DFT results

When h-BN-like GaN with 16.7% Sc substitution on the cation sublattice, layers constrained to be planar (in-plane cell vectors of the wurtzite phase's (0001) plane scaled by +3% biaxial strain, one special quasi-random Ga40Sc8N48 cell) is calculated with DFT-LDA (remark: not checked against measurements), the ΔE vs. wurtzite film is 290.2 meV per formula unit.